Calculated properties

Ba(SCN)2 (space group C2/m) by r2SCAN → electronic permittivity by r2SCAN 3.10
half-Heusler ScPtSb (space group #216) by r2SCAN → electronic permittivity by r2SCAN 15.72
Cs2AgRhF6 (cesium silver rhodium fluoride) (space group #225) by r2SCAN → electronic permittivity by r2SCAN 3.25
LiSrN (lithium strontium nitride) (space group #131) by r2SCAN → electronic permittivity by r2SCAN 5.84
KBaCl3 (potassium barium chloride) (space group #156) by r2SCAN → electronic permittivity by r2SCAN 2.62
CaMg2SbN (space group #123) by r2SCAN → electronic permittivity by r2SCAN 12.58
Cd5(BO3)3F (space group #8) by r2SCAN → electronic permittivity by r2SCAN 3.42
PbAl2S4 (space group I422) by r2SCAN → electronic permittivity by r2SCAN 6.28
CsAuF3 (cesium gold fluoride) (space group #139) by r2SCAN → electronic permittivity by r2SCAN 6.20
niobium trisulfide-I by r2SCAN → electronic permittivity by r2SCAN 9.47
Cs2Pb2O3 (cesium lead oxide) (space group #166) by r2SCAN → electronic permittivity by r2SCAN 4.48
RbLaO2 (space group R-3m) by r2SCAN → electronic permittivity by r2SCAN 3.53